Simulation summary

Within PBE0-D3(BJ)//ωB97X-D3(BJ), gaseous Fe(CO)3(N2)⁺ (quartet, cation of: tricarbonyl(dinitrogen)iron) (remark: a ground state's spin is unsure) is found to have an electronic energy of the doublet relative to the quartet of 0.10 eV.